First-principles data

Q: What does r²SCAN give for the (131) surface of CrB in Cmcm?
A: The E_surf is 3.24 J/m^2.

Q: What does r²SCAN give for a (010) slab of Ba2(SO5)(SO3) in Pm (remark: perhaps lowered by a distortion)?
A: The E_surf is 1.06 J/m^2.

Q: What does r²SCAN give for the (102) surface of TcMn2Os in P4/mmm?
A: The E_surf is 2.76 J/m^2.

Q: What does r²SCAN give for a (010) slab of lithium metaborate (LiBO2) in Cc?
A: The E_surf is 0.83 J/m^2.

Task: estimate the r2SCAN+rVV10 result for a (20-21) slab of LaCuAl in P-62m.
Answer: E_surf 1.32 J/m^2

Q: What does r2SCAN+U give for a (001) slab of Ba3LaMo3O12 in P-1?
A: The E_surf is 0.47 J/m^2.

Q: What does r²SCAN give for a (02-1) slab of Ra4Bi2O9 in P-1?
A: The E_surf is 0.52 J/m^2.

Task: estimate the r2SCAN+rVV10 result for a (221) slab of In5SnBi3 in P-43m.
Answer: E_surf 0.50 J/m^2